DFT-r2SCAN predicts that Ba2Cu2CoO2S2 (space group I4/mmm) has a V/N of 17.3 Å³ per atom.

DFT-r2SCAN predicts that K2CdSn4 (space group I-42m) has a V/N of 37.8 Å³ per atom.

DFT-r2SCAN predicts that LiAlVO4 (space group Imma) has a total magnetic moment per atom of 0.00 Bohr magnetons per atom.

r²SCAN+U predicts that InVF6 (space group Imma) has a site magnetic moment (max.) of 1.54 μB, a magnetization of 0.00 T and a ferromagnetic stabilization energy relative to the lowest competing magnetic order of -3 meV per magnetic atom.

Slack's formula on r²SCAN's elastic constants gives Sr2ZnTeO6 (space group P21/c) a lattice thermal conductivity at room temperature from the Slack model of 2.8 W m-1 K-1.

G0W0 from r²SCAN gives AgCoP2Se6 (space group P-31c) (start: r²SCAN) a minimum direct band gap Eg (G0W0 on r2SCAN) of 1.08 eV and a r2SCAN-based G0W0 direct–fundamental gap difference of 0.02 eV.

DFT-r2SCAN gives Cs2PbHgF6 (space group Fm-3m) a modulus of elasticity in shear of 17 GPa and a modulus of elasticity in tension of 45 GPa.

r²SCAN+D4 predicts that AlSbBr6 (space group C2/m) has a V/N of 35.3 Å³ per atom.

DFT-r2SCAN predicts that TiNb3 (space group Fm-3m) has a calculated density of 7.60 g cm⁻³, a formation energy with respect to competing phases of 43 meV/atom, an atomization energy per atom of 5.95 eV/atom and a total DOS at the Fermi energy of 1.44 per eV per atom.

DFT-r2SCAN predicts that Ca2BiO2(AsO4) (space group Cmc21) has a polar well depth of 52.1 meV/atom and a polarisation switching energy barrier Eb of 52.1 meV/atom.

DFT-HSE06 predicts that copper barium tin sulfide (BaCu2SnS4) (space group P3121) has a total magnetic moment per atom of 0.00 Bohr magnetons per atom.

DFT-PBE predicts that Ta5RuB4 (space group P4/m) has a calculated density of 14.16 g cm⁻³, a formation energy with respect to competing phases of 59 meV/atom, an atomization energy per atom of 7.90 eV/atom and a total DOS at the Fermi energy of 0.50 per eV per atom.